Compound, System, Functional, Remark, Energy relative to AbC AcB stacking [meV per unit cell], Interlayer spacing between the facing atomic planes [Å], Electrostatic potential step (vacuum above minus below) [mV], Interlayer shear mode of rigid layers [cm-1], Interlayer breathing mode of rigid layers [cm-1], Electron transfer from the lower layer to the upper [×10¹² cm⁻²]
HfSe2-supported HfSSe layer (Se-Hf-S upward) in AbC BaC registry, "site letters run upward, cations lowercase and anions uppercase, layers constrained to equal in-plane lattice constants", r²SCAN+rVV10, not checked against measurements, 1.58, 3.204, 1.4, 12.0, 27.2, 1.63